First-principles data

isolated Ti adatom at the A-type step (square microfacet) of Ru(0001)
functional: DFT (PBEsol)
distance to the nearest Ru atom (at the step's foot): 2.42 Å
Bader charge (at the step's foot): 1.12 e
magnitude of its Hirshfeld spin moment (at the step's foot): 0.00 μB

C2H2 adsorbed on Si-terminated TiSi(210) (axes b < c < a)
functional: r2SCAN+rVV10//rev-vdW-DF2
remark: the same calculation in rev-vdW-DF2 missed its lab check
adsorption energy (negative if bound): -2.73 eV
formation energy (against CH4(g) and H2(g)): 2.18 eV

amorphous multicomponent oxide with In, Ga and Zn cations in a mole ratio of 1:1:2, O atom (bonded to 1 In and 3 Zn; 2.63 Å from the defect) at an O vacancy holding one H (charge -1; as H on metal; the missing O was bonded to 2 In and 2 Zn; nearest metals Zn at 1.6 Å, In at 1.9 Å, Zn at 2.3 Å, In at 2.8 Å and Zn at 3.5 Å)
functional: LAK on r2SCAN geometries
remark: such values missed their lab check; a learned potential made the glass; metals trap two of the electrons, and in HSE06 such forms are almost never as stable as charge +1
quadrupole coupling C_Q of ¹⁷O: -1.87 MHz

the gas-phase dissociative ionization e⁻ + MoHF → MoF⁺ + H + 2 e⁻
functional: PBE0-D3(BJ)//ωB97X-D3(BJ)
remark: not checked against measurements
thermochemical threshold energy at 0 K: 10.52 eV

reaction CH2* → CH* + H* on Si-terminated ZrSi2(021) (axes c < a < b)
functional: harmonic transition-state theory on optB88-vdW//rev-vdW-DF2
remark: the same calculation in rev-vdW-DF2 missed its lab check on barriers
log10 of the forward rate constant in s⁻¹ (200 °C): 5.2
log10 of the forward rate constant in s⁻¹ (300 °C): 6.6
log10 of the forward rate constant in s⁻¹ (400 °C): 7.5
log10 of the backward rate constant in s⁻¹ (300 °C, per site at unit coverages): 3.2

clean Cu(111), reaction SiH(NMe2)3 → SiH(NMe2)2* + NMe2* (SiH(NMe2)3 = tris(dimethylamino)silane), 0.88 nm² cell
functional: RPBE//r2SCAN+rVV10
remark: not checked against measurements
reaction energy (from the separated reactants to the adsorbed products): 1.88 eV

Al3Sc, open step along [11-2] on the (111) surface, L12 structure, unreconstructed, one layer high, from the vicinal (243) surface with terraces 8.6 Å wide, lowest-energy edge termination in PBEsol at midway chemical potentials, whose least coordinated atom is Sc with 6 neighbours, with 0.33 more Sc atoms per period than the crystal and its terraces would have
functional: DFT (PBEsol)
remark: such dipoles came out smaller than the few measured ones
step dipole moment per period (positive if it lowers the work function): 1.394 D

amorphous HfO2 surface bearing 6.7 OH groups per nm², reaction O-H* + Hf(MeCp)2Me(OMe) → O-Hf(MeCp)2Me* + MeOH (Hf(MeCp)2Me(OMe) = methoxo(methyl)bis(methylcyclopentadienyl)hafnium) at a full inhibitor layer of butylphosphonic acid (bound by BuPO3H2 + OH* → PC4H10O3* + H2O; 3.3 per nm²), 1.19 nm² cell, gas at 10 Pa
functional: transition-state theory on r2SCAN+rVV10
remark: not checked against measurements; a spectator ligand has slipped on or left its metal; no saddle was found; one patch of a glass that a learned potential made; the products lie above the transition state; with estimated vibrations
log10 of the net rate per site in s⁻¹, ignoring competing reactions (150 °C): -30.0
log10 of the net rate per site in s⁻¹, ignoring competing reactions (250 °C): -24.7
log10 of the net rate per site in s⁻¹, ignoring competing reactions (350 °C): -21.0

polar dissociation of an isolated InCl3(OH2) molecule to InCl3⁻ and H2O⁺ by electron impact
functional: r2SCAN-D4//ωB97X-D3(BJ)
remark: not checked against measurements
thermochemical threshold energy at 0 K: 10.65 eV

NbF3(NCO)⁻ formation by electron attachment to gas-phase NbF4(NCO) with loss of a neutral fluorine atom
functional: PBE0-D3(BJ)//ωB97X-D3(BJ)
remark: not checked against measurements; a ground state's spin is unsure
thermochemical threshold energy at 0 K: 3.49 eV

a-Si3N4 with 4.3 NH2/nm² and 4.3 NH/nm², reaction N-H* + Hf(MeCp)2Me2 → N-Hf(MeCp)2Me* + CH4 (Hf(MeCp)2Me2 = dimethylbis(methylcyclopentadienyl)hafnium) at a full inhibitor layer of acetic acid (bound by AcOH + NH2* → C2H3O2* + NH3; 4.3 per nm²), less one molecule per cell,, 1.16 nm² cell
functional: rev-vdW-DF2//r2SCAN+rVV10
remark: not checked against measurements; its edge-sharing tetrahedra may be unusually reactive; one patch of a glass that a learned potential made; the slab has a lower form
transition-state energy (relative to the separated reactants): 1.03 eV
shift of the transition-state energy by the inhibitor (inhibited less uninhibited surface, each at its best site): 0.79 eV
reaction energy (from the separated reactants to the adsorbed products): -0.60 eV
reaction energy (from the separated reactants to the separated products): -0.40 eV

hexagonal Pb3Zr5 (P6_3/mcm), r2SCAN structure
functional: r2SCAN+SOC + Boltzmann transport with a constant relaxation time
remark: the same calculation in r2SCAN missed its lab check on Hall coefficients for a constant mean free path; a component's sign depends on the scattering that is assumed
ordinary weak-field Hall coefficient at 295 K (negative if electron-like) (field along a): 1.43 ×10⁻¹⁰ m³/C
ordinary weak-field Hall coefficient at 295 K (negative if electron-like) (field along c): 13.5 ×10⁻¹⁰ m³/C
ordinary weak-field Hall coefficient at 295 K (negative if electron-like) (averaged over directions): 5.47 ×10⁻¹⁰ m³/C